At the AM05 level, Pt2Mo-type MoNi2 shows a density of states within about 0.2 eV of the Fermi energy of 0.729 states/eV per atom and a mean Fermi speed of 3.775 10⁵ m/s.